{"compound": "BaMn3S4", "space_group": "Ama2", "method": "r²SCAN", "maximum local magnetic moment [μB]": 4.12, "magnetisation μ0M [T]": 0.00, "energy by which FM order is favored over the best competing order [meV per magnetic atom]": -206}
{"compound": "CuO6TaW", "space_group": "P-42_1m, tetragonal", "method": "r²SCANh", "mean atomic volume [Å³/atom]": 11.7}
{"compound": "Au2O3SSe3", "space_group": "Pmma, orthorhombic", "method": "r²SCAN+rVV10", "D_calc [g/cm³]": 5.82, "formation energy ΔEcp relative to the most competing phases [meV per atom]": 135, "E_coh per atom [eV atom⁻¹]": 3.46, "Fermi-level density of states [per eV per atom]": 0.29}
{"compound": "Ti5Fe3C", "space_group": "P4/mmm", "method": "the RPA on formation and cohesion (on r²SCAN's orbitals)", "remark": "from hcp Ti and ferromagnetic bcc Fe", "formation energy in the random phase approximation [eV atom⁻¹]": -0.43}